Within r²SCAN shifted to the HSE06 gap, TlBa4SbO8 (Cmmm) is found to have a threshold energy for direct absorption of 1 per micrometer of 4.10 eV, a theoretical energy difference ΔE (absorption onset minus band gap) of 0.82 eV, a threshold energy for direct absorption of 10 per micrometer of 4.49 eV, an α at 589 nm (direct transitions only) of 0.00 per μm and a theoretical maximum power conversion efficiency of a 0.5 μm thick solar cell from direct absorption of 0.0 %.

Within r²SCAN+rVV10 shifted to the HSE06 gap, AlH5C6OCl2 (P-1) is found to have a threshold energy for direct absorption of 1 per micrometer of 5.36 eV, a theoretical energy difference ΔE (absorption onset minus band gap) of 0.65 eV, a threshold energy for direct absorption of 10 per micrometer of 5.54 eV, an α at 589 nm (direct transitions only) of 0.00 per μm and a theoretical maximum power conversion efficiency of a 0.5 μm thick solar cell from direct absorption of 0.0 %.

Within r²SCAN+U shifted to the HSE06 gap, MnFeTi(PO4)3 (R3c) is found to have a threshold energy for direct absorption of 1 per micrometer of 3.77 eV, a theoretical energy difference ΔE (absorption onset minus band gap) of 0.10 eV, a threshold energy for direct absorption of 10 per micrometer of 4.28 eV, an α at 589 nm (direct transitions only) of 0.00 per μm and a theoretical maximum power conversion efficiency of a 0.5 μm thick solar cell from direct absorption of 0.4 %.

Within r²SCAN shifted to the HSE06 gap, AlGaO$_{3}$ (Pna2$_{1}$) is found to have a threshold energy for direct absorption of 1 per micrometer of 5.52 eV, a theoretical energy difference ΔE (absorption onset minus band gap) of 0.07 eV, a threshold energy for direct absorption of 10 per micrometer of 6.66 eV, an α at 589 nm (direct transitions only) of 0.00 per μm and a theoretical maximum power conversion efficiency of a 0.5 μm thick solar cell from direct absorption of 0.0 %.

Within r²SCAN+rVV10 shifted to the HSE06 gap, C$_{9}$H$_{22}$ClNO$_{6}$ (P$\bar{1}$) is found to have a threshold energy for direct absorption of 1 per micrometer of 7.60 eV, a theoretical energy difference ΔE (absorption onset minus band gap) of 0.17 eV, a threshold energy for direct absorption of 10 per micrometer of 8.14 eV, an α at 589 nm (direct transitions only) of 0.00 per μm and a theoretical maximum power conversion efficiency of a 0.5 μm thick solar cell from direct absorption of 0.0 %.

Within r²SCAN shifted to the HSE06 gap, RbZnScF6 (Imma) is found to have a threshold energy for direct absorption of 1 per micrometer of 7.49 eV, a theoretical energy difference ΔE (absorption onset minus band gap) of 0.52 eV, a threshold energy for direct absorption of 10 per micrometer of 8.46 eV, an α at 589 nm (direct transitions only) of 0.00 per μm and a theoretical maximum power conversion efficiency of a 0.5 μm thick solar cell from direct absorption of 0.0 %.

Ca2MgFe(CO3)4 (P-1) was studied in r²SCAN+U shifted to the HSE06 gap, where its threshold energy for direct absorption of 1 per micrometer equals 5.85 eV, its theoretical energy difference ΔE (absorption onset minus band gap) equals 1.96 eV, its threshold energy for direct absorption of 10 per micrometer equals 6.50 eV, its α at 589 nm (direct transitions only) equals 0.00 per μm and its theoretical maximum power conversion efficiency of a 0.5 μm thick solar cell from direct absorption equals 0.0 %.

FeVO$_{4}$·H$_{2}$O (P$\bar{1}$) was studied in r²SCAN+U shifted to the HSE06 gap, where its threshold energy for direct absorption of 1 per micrometer equals 3.76 eV, its theoretical energy difference ΔE (absorption onset minus band gap) equals 0.09 eV, its threshold energy for direct absorption of 10 per micrometer equals 3.91 eV, its α at 589 nm (direct transitions only) equals 0.00 per μm and its theoretical maximum power conversion efficiency of a 0.5 μm thick solar cell from direct absorption equals 0.3 %.

Within r²SCAN+rVV10 shifted to the HSE06 gap, C$_{5}$H$_{8}$N$_{4}$O$_{6}$ (P$\bar{1}$) is found to have a threshold energy for direct absorption of 1 per micrometer of 3.19 eV, a theoretical energy difference ΔE (absorption onset minus band gap) of 0.03 eV, a threshold energy for direct absorption of 10 per micrometer of 3.22 eV, an α at 589 nm (direct transitions only) of 0.00 per μm and a theoretical maximum power conversion efficiency of a 0.5 μm thick solar cell from direct absorption of 2.8 %.

SrMg2(AsO4)2 (P-1) was studied in r²SCAN shifted to the HSE06 gap, where its threshold energy for direct absorption of 1 per micrometer equals 5.79 eV, its theoretical energy difference ΔE (absorption onset minus band gap) equals 0.13 eV, its threshold energy for direct absorption of 10 per micrometer equals 6.77 eV, its α at 589 nm (direct transitions only) equals 0.00 per μm and its theoretical maximum power conversion efficiency of a 0.5 μm thick solar cell from direct absorption equals 0.0 %.

Cs$_{5}$HBr$_{4}$ (I4/mmm) was studied in r²SCAN+rVV10 shifted to the HSE06 gap, where its threshold energy for direct absorption of 1 per micrometer equals 3.97 eV, its theoretical energy difference ΔE (absorption onset minus band gap) equals 0.15 eV, its threshold energy for direct absorption of 10 per micrometer equals 4.79 eV, its α at 589 nm (direct transitions only) equals 0.00 per μm and its theoretical maximum power conversion efficiency of a 0.5 μm thick solar cell from direct absorption equals 0.0 %.

Within r²SCAN shifted to the HSE06 gap, zinc diselenite (Pbcn) is found to have a threshold energy for direct absorption of 1 per micrometer of 4.72 eV, a theoretical energy difference ΔE (absorption onset minus band gap) of 0.31 eV, a threshold energy for direct absorption of 10 per micrometer of 4.96 eV, an α at 589 nm (direct transitions only) of 0.00 per μm and a theoretical maximum power conversion efficiency of a 0.5 μm thick solar cell from direct absorption of 0.0 %.